First-principles data

Formula & Space group & System & Functional & Number of surviving C vacancies & Number of surviving Si vacancies & Residual misplaced atom count (interstitial, shifted or anti-site) & Number of replacement atoms (excluding antisites) & Final PKA distance d_final from its starting site [angstrom] \\
\hline
SiC & P63mc & recoiling C atom, 4H polytype, on one of the polytype's inequivalent sites, bonded to 4 Si, 192-atom cell at 0 K, kicked along [0.01 0.04 -0.05 1], 69° from pointing at a bonded neighbour, on a line that passes 0.1 Å from the Si atom 3.1 Å ahead, one trajectory after a recoil of 67.5 eV & r2SCAN molecular dynamics & 0.00 & 0.00 & 2 & 0.00 & 0.0 \\